First-principles data

compound & space group & case & method & result \\
\hline
trigonal copper tin sulfide (Cu$_2$SnS$_3$) & P-3m1 & same cell size and shape as Cd$_2$SnS$_3$ & GGA-PBEsol & mean distance to the closest neighbouring atom 2.489 Å; Cu-site bond length averaged over the 6 nearest neighbours 2.383 Å \\
orthorhombic Al$_2$MoSbO$_8$ & Cmmm & same cell size and shape as MoIn$_2$SbO$_8$ & r²SCAN & mean distance to the closest neighbouring atom 2.018 Å; Al-site bond length averaged over the 6 nearest neighbours 2.071 Å \\
Mn2B & Fddd & +3.6% shear strain between [001] and [100] & r²SCAN & mean distance to the closest neighbouring atom 2.094 Å; minimum first-shell distance around Mn 2.104 Å; longest Mn–X distance (X = first-shell neighbor) 2.697 Å \\
orthorhombic Mo-Cu compound Mo$_4$Cu$_3$ & Fmmm & uniaxially strained by +3.6% along [001], zero transverse strain & r²SCAN & mean distance to the closest neighbouring atom 2.584 Å; minimum first-shell distance around Mo 2.584 Å; longest Mo–X distance (X = first-shell neighbor) 3.075 Å \\
tetragonal W-Ni compound W$_4$Ni & I4/m & same cell size and shape as Fe$_4$Ni & GGA-PBEsol & mean distance to the closest neighbouring atom 2.399 Å; W-site bond length averaged over the 8 nearest neighbours 2.444 Å \\
tetragonal Co-Ru-Cu-Al compound CoRuCuAl$_2$ & P4mm & +5.4% [001]/[100] shear strain & r²SCAN & mean distance to the closest neighbouring atom 2.453 Å; minimum first-shell distance around Cu 2.451 Å; longest Cu–X distance (X = first-shell neighbor) 3.148 Å \\
cassiterite (SnO$_2$) & - & +2.25% [110]/[001] shear strain & HSE06 & mean distance to the closest neighbouring atom 2.055 Å; minimum first-shell distance around Sn 2.049 Å; longest Sn–X distance (X = first-shell neighbor) 2.076 Å \\
orthorhombic manganese aluminum germanide (MnAl$_2$Ge) & Cmcm & under biaxial strain of +3% in the (010) plane, other dimensions fixed & GGA-PBEsol & mean distance to the closest neighbouring atom 2.528 Å; minimum first-shell distance around Al 2.648 Å; longest Al–X distance (X = first-shell neighbor) 3.031 Å \\